DFT results

* RuCo4NiCu2 (Immm): DFT-PBEsol (remark: doubtful: the cell and its end members may not have kept one structure) mixing energy relative to RuNi$_{5}$Cu$_{2}$ and RuCo$_{5}$Cu$_{2}$ in the Immm structure 5.761 meV/atom